First-principles data

MACE-MPA-0 (machine-learned potential) predicts that C11b NbSi$_2$ in No. 139 has an energy of formation of -0.47 eV per atom. Experimentally, NbSi2 (P6222) has a formation enthalpy of -138 kJ/mol, or -0.477 eV/atom (298 K).